Simulation summary

Task: estimate the LAK result for Pd5In3 in Pbam (r2SCAN structure, axes c < a < b).
Answer: ballistic conductance per unit area across the (111) plane 0.501 ×10¹⁵ S/m²

Task: estimate the r2SCAN + SOC result for BiReO$_4$ in Cmcm (r2SCAN structure, axes a < c < b).
Answer: ballistic conductance per unit area across the (001) plane 0.256 ×10¹⁵ S/m², ballistic conductance per unit area across the (100) plane 0.387 ×10¹⁵ S/m², ballistic conductance per unit area across the (010) plane 0.0509 ×10¹⁵ S/m², ballistic conductance per unit area across the (110) plane 0.378 ×10¹⁵ S/m², ballistic conductance per unit area across the (101) plane 0.419 ×10¹⁵ S/m² and ballistic conductance per unit area across the (011) plane 0.241 ×10¹⁵ S/m²

Task: estimate the DFT-r2SCAN result for Bi2Te3-type In2Te3 in R-3m (r2SCAN structure) (remark: without dispersion, so weakly bound layers or chains may lie too far apart).
Answer: ballistic conductance per unit area across the (0001) plane 0.164 ×10¹⁵ S/m², ballistic conductance per unit area across the (10-10) plane 0.0959 ×10¹⁵ S/m², ballistic conductance per unit area across the (11-20) plane 0.0951 ×10¹⁵ S/m² and ballistic conductance per unit area across the (10-11) plane 0.0978 ×10¹⁵ S/m²

Q: What does DFT-HSE06 give for D019 Mg$_3$Sn (r2SCAN structure)?
A: The ballistic conductance per unit area across the (0001) plane is 0.728 ×10¹⁵ S/m², the ballistic conductance per unit area across the (10-10) plane is 0.617 ×10¹⁵ S/m², the ballistic conductance per unit area across the (11-20) plane is 0.626 ×10¹⁵ S/m² and the ballistic conductance per unit area across the (10-11) plane is 0.686 ×10¹⁵ S/m².

Task: estimate the DFT-HSE06 result for IrGe in Pnma (r2SCAN structure, axes b < a < c).
Answer: ballistic conductance per unit area across the (111) plane 0.728 ×10¹⁵ S/m²

Task: estimate the DFT-r2SCAN result for Mg$_2$Tl in P-62m (r2SCAN structure).
Answer: ballistic conductance per unit area across the (0001) plane 0.548 ×10¹⁵ S/m², ballistic conductance per unit area across the (10-10) plane 0.392 ×10¹⁵ S/m², ballistic conductance per unit area across the (11-20) plane 0.386 ×10¹⁵ S/m² and ballistic conductance per unit area across the (10-11) plane 0.547 ×10¹⁵ S/m²

Q: What does DFT-r2SCAN give for BaAg in Pnma (r2SCAN structure, axes b < c < a)?
A: The ballistic conductance per unit area across the (001) plane is 0.241 ×10¹⁵ S/m², the ballistic conductance per unit area across the (100) plane is 0.233 ×10¹⁵ S/m², the ballistic conductance per unit area across the (010) plane is 0.279 ×10¹⁵ S/m², the ballistic conductance per unit area across the (110) plane is 0.278 ×10¹⁵ S/m², the ballistic conductance per unit area across the (101) plane is 0.246 ×10¹⁵ S/m² and the ballistic conductance per unit area across the (011) plane is 0.274 ×10¹⁵ S/m².

Q: What does LAK give for Mg in Im-3m (remark: not checked against measurements; the lattice has imaginary phonons at 295 K in one or more functionals)?
A: The ballistic conductance per unit area across the (001) plane is 0.790 ×10¹⁵ S/m², the ballistic conductance per unit area across the (110) plane is 0.812 ×10¹⁵ S/m², the ballistic conductance per unit area across the (111) plane is 0.822 ×10¹⁵ S/m² and the orientation-averaged ballistic conductance per unit area is 0.815 ×10¹⁵ S/m².

Task: estimate the DFT-r2SCAN result for HfAu in P4/nmm (r2SCAN structure).
Answer: ballistic conductance per unit area across the (001) plane 0.365 ×10¹⁵ S/m², ballistic conductance per unit area across the (100) plane 0.573 ×10¹⁵ S/m², ballistic conductance per unit area across the (110) plane 0.545 ×10¹⁵ S/m², ballistic conductance per unit area across the (101) plane 0.545 ×10¹⁵ S/m² and ballistic conductance per unit area across the (111) plane 0.525 ×10¹⁵ S/m²

Task: estimate the r2SCAN + SOC result for Lu$_3$Ni$_6$Si$_2$ in Im-3m (r2SCAN structure).
Answer: ballistic conductance per unit area across the (001) plane 0.136 ×10¹⁵ S/m², ballistic conductance per unit area across the (110) plane 0.136 ×10¹⁵ S/m² and ballistic conductance per unit area across the (111) plane 0.138 ×10¹⁵ S/m²

Q: What does DFT-PBEsol give for beta-brass (CuZn) (remark: not checked against measurements)?
A: The ballistic conductance per unit area across the (001) plane is 1.06 ×10¹⁵ S/m², the ballistic conductance per unit area across the (110) plane is 1.04 ×10¹⁵ S/m², the ballistic conductance per unit area across the (111) plane is 1.10 ×10¹⁵ S/m² and the orientation-averaged ballistic conductance per unit area is 1.06 ×10¹⁵ S/m².

Task: estimate the DFT-HSE06 result for Rh$_8$Zn$_5$B$_4$ in Cmmm (r2SCAN structure, axes c < a < b).
Answer: ballistic conductance per unit area across the (001) plane 0.560 ×10¹⁵ S/m², ballistic conductance per unit area across the (100) plane 0.380 ×10¹⁵ S/m², ballistic conductance per unit area across the (010) plane 0.266 ×10¹⁵ S/m², ballistic conductance per unit area across the (110) plane 0.360 ×10¹⁵ S/m², ballistic conductance per unit area across the (101) plane 0.539 ×10¹⁵ S/m² and ballistic conductance per unit area across the (011) plane 0.553 ×10¹⁵ S/m²

Q: What does DFT-HSE06 give for SrNi$_2$As$_2$ in I4/mmm (r2SCAN structure)?
A: The ballistic conductance per unit area across the (001) plane is 0.425 ×10¹⁵ S/m², the ballistic conductance per unit area across the (100) plane is 0.685 ×10¹⁵ S/m², the ballistic conductance per unit area across the (110) plane is 0.664 ×10¹⁵ S/m², the ballistic conductance per unit area across the (101) plane is 0.664 ×10¹⁵ S/m² and the ballistic conductance per unit area across the (111) plane is 0.655 ×10¹⁵ S/m².

Task: estimate the r2SCAN + SOC result for B33 ZrPd (r2SCAN structure, axes a < c < b) (remark: the lattice has imaginary phonons at 295 K in one or more functionals).
Answer: ballistic conductance per unit area across the (001) plane 0.357 ×10¹⁵ S/m², ballistic conductance per unit area across the (100) plane 0.460 ×10¹⁵ S/m², ballistic conductance per unit area across the (010) plane 0.412 ×10¹⁵ S/m², ballistic conductance per unit area across the (110) plane 0.460 ×10¹⁵ S/m², ballistic conductance per unit area across the (101) plane 0.457 ×10¹⁵ S/m² and ballistic conductance per unit area across the (011) plane 0.365 ×10¹⁵ S/m²

Task: estimate the DFT-r2SCAN result for YNb$_6$Sn$_6$ in P6/mmm (r2SCAN structure).
Answer: ballistic conductance per unit area across the (0001) plane 0.127 ×10¹⁵ S/m², ballistic conductance per unit area across the (10-10) plane 0.167 ×10¹⁵ S/m², ballistic conductance per unit area across the (11-20) plane 0.170 ×10¹⁵ S/m² and ballistic conductance per unit area across the (10-11) plane 0.161 ×10¹⁵ S/m²

Q: What does r2SCAN + SOC give for LuHCl in R-3m (r2SCAN structure) (remark: without dispersion, so weakly bound layers or chains may lie too far apart)?
A: The ballistic conductance per unit area across the (0001) plane is 0.0177 ×10¹⁵ S/m², the ballistic conductance per unit area across the (10-10) plane is 0.116 ×10¹⁵ S/m², the ballistic conductance per unit area across the (11-20) plane is 0.116 ×10¹⁵ S/m² and the ballistic conductance per unit area across the (10-11) plane is 0.115 ×10¹⁵ S/m².